DFT results

## B1 C1 Pd1 Y1 (P4/nmm), neutral antisite boron on the carbon sublattice (B_{C}), 32-atom cell
HSE06 results
electronic DOS in a window of about ±0.4 eV centered on the Fermi energy: 0.154 states/eV per atom

## Ag3 Al5 (P2/m), neutral aluminum monovacancy (V_{Al}) (next to 5 Ag and 7 Al), 32-atom cell
LDA results
electronic DOS in a window of about ±0.4 eV centered on the Fermi energy: 0.332 states/eV per atom

## Al1 Mg7 (I4/mmm)
HSE06 results
remark: doubtful
electronic DOS in a window of about ±0.4 eV centered on the Fermi energy: 0.392 states/eV per atom

## hexagonal close-packed Ni, substitutional platinum atom (Pt_{Ni}), 1 in 36
PBEsol results
electronic DOS in a window of about ±0.4 eV centered on the Fermi energy: 1.619 states/eV per atom
DOS spin polarization near EF: -70.60 %
net magnetic moment of the simulation cell (spin only): 23.3 Bohr magnetons
maximum spin magnetic moment on a single atom: 0.692 Bohr magnetons

## Au1 Pd2 (I4/mmm), neutral palladium monovacancy (V_{Pd}), 27-atom cell
PBEsol results
electronic DOS in a window of about ±0.4 eV centered on the Fermi energy: 1.208 states/eV per atom

## Al1 Pt1 W1 (I4̄m2), neutral tungsten monovacancy (V_{W}) (next to 6 Al, 4 Pt and 2 W), 24-atom cell
r2SCAN+rVV10 results
electronic DOS in a window of about ±0.4 eV centered on the Fermi energy: 0.514 states/eV per atom

## Ca5Y3S8 (R-3m), neutral N interstitial, 32-atom cell
LDA results
electronic DOS in a window of about ±0.4 eV centered on the Fermi energy: 0.189 states/eV per atom

## Al1 Ta1 V1 (Imma), neutral antisite vanadium on the tantalum sublattice, 36-atom cell
HSE06 results
electronic DOS in a window of about ±0.4 eV centered on the Fermi energy: 0.573 states/eV per atom

## In1 Pt3 (C2/m)
HISS results
electronic DOS in a window of about ±0.4 eV centered on the Fermi energy: 0.427 states/eV per atom

## Pd1 Zn3 (C2/m), neutral palladium monovacancy (V_{Pd}), 32-atom cell
r2SCAN+rVV10 results
electronic DOS in a window of about ±0.4 eV centered on the Fermi energy: 0.280 states/eV per atom

## Cu4 Ga1 La2 Zn3 (P4̄m2), neutral zinc monovacancy (V_{Zn}) (4-fold site), 30-atom cell
HISS results
electronic DOS in a window of about ±0.4 eV centered on the Fermi energy: 0.523 states/eV per atom

## Hf1 Mo1 Zn1 Zr1 (P4mm)
HSE06 results
electronic DOS in a window of about ±0.4 eV centered on the Fermi energy: 0.708 states/eV per atom

## Au3 Cu8 (C2/m), neutral gold monovacancy (V_{Au}) (next to 12 Cu), 33-atom cell
HSE12 results
electronic DOS in a window of about ±0.4 eV centered on the Fermi energy: 0.221 states/eV per atom

## ordered NbNiGe₀.₅Si₀.₅ (P4mm), tantalum dopant on a niobium site (Ta_{Nb}) (next to 4 Ge, 4 Nb, 4 Ni and 1 Si), 1 in 8
BEEF-vdW results
electronic DOS in a window of about ±0.4 eV centered on the Fermi energy: 0.716 states/eV per atom

## Ag3 Mg2 Sc2 Zn1 (P4̄m2), neutral antisite silver on the scandium sublattice (Ag_{Sc}), 32-atom cell
SG4 results
electronic DOS in a window of about ±0.4 eV centered on the Fermi energy: 0.550 states/eV per atom

## Ca2CoNi3As4 (C222), Fe substituting for Ni (4-fold site), 1 in 9
r²SCAN results
electronic DOS in a window of about ±0.4 eV centered on the Fermi energy: 0.424 states/eV per atom
DOS spin polarization near EF: -10.53 %
net magnetic moment of the simulation cell (spin only): 8.604 Bohr magnetons
maximum spin magnetic moment on a single atom: 3.007 Bohr magnetons

## Bi1 Cs2 F6 (P3̄m1)
PBEsol results
remark: doubtful: the average over energy may be far from the value at the Fermi level itself, and can even change the other way
electronic DOS in a window of about ±0.4 eV centered on the Fermi energy: 0.304 states/eV per atom

## Mg3 Rh2 Sc3 (P6̄2m)
PBEsol results
electronic DOS in a window of about ±0.4 eV centered on the Fermi energy: 0.744 states/eV per atom

## Ag5 In4 (P1̄)
SOGGA results
electronic DOS in a window of about ±0.4 eV centered on the Fermi energy: 0.333 states/eV per atom

## Fe4 Ga4 Y3 (I4̄2m), neutral yttrium monovacancy (V_{Y}), 33-atom cell
HSE06 results
electronic DOS in a window of about ±0.4 eV centered on the Fermi energy: 0.402 states/eV per atom
DOS spin polarization near EF: 1.42 %

## InBi4Te7 (P-3m1), neutral Bi vacancy (site 1 of 2), 36-atom cell
LDA results
remark: doubtful: the average over energy may be far from the value at the Fermi level itself, and can even change the other way
electronic DOS in a window of about ±0.4 eV centered on the Fermi energy: 0.229 states/eV per atom

## In2 Nb1 Se6 Ta2 (C2), lead dopant on a tantalum site (Pb_{Ta}), 1 in 6
MS1 results
electronic DOS in a window of about ±0.4 eV centered on the Fermi energy: 0.263 states/eV per atom

## Ge1 Rh1 Sc2 Si1 (C2/m)
HSEsol results
electronic DOS in a window of about ±0.4 eV centered on the Fermi energy: 0.404 states/eV per atom

## GeSi6C (Pmm2), Sn substituting for Si (site 1 of 6), 1 in 48
r2SCAN+SOC results
electronic DOS in a window of about ±0.4 eV centered on the Fermi energy: 0.059 states/eV per atom